Calculated properties

We ran PET-OMat-S (machine-learned potential) on Li2Zn2PAs [#160] (remark: without LO-TO splitting) and found that its ω_max(Γ) is 378 cm^-1.
We ran PET-OMat-S (machine-learned potential) on Hg2Zn3S5 [#160] (remark: without LO-TO splitting) and found that its ω_max(Γ) is 319 cm^-1.
When FeCoNi2 [#47] is calculated with PET-OMat-S (machine-learned potential) (remark: without LO-TO splitting), the ω_max(Γ) is 272 cm^-1.
We ran EAM (force field) on FeCo2Pt [#12] (remark: without LO-TO splitting) and found that its ω_max(Γ) is 285 cm^-1.